- initially uncovered monoclinic-phase ZrO2 (-111) facet following adsorption of 0.8 HCl per square nanometre, 1.33 nm² cell: r2SCAN+rVV10 (remark: from a provisional projection) average Cl–Zr ICOHP of added Cl bonded to 1 Zr -3.35 eV, mean ICOBI per Cl–Zr bond, added Cl with 1 Zr neighbors 0.54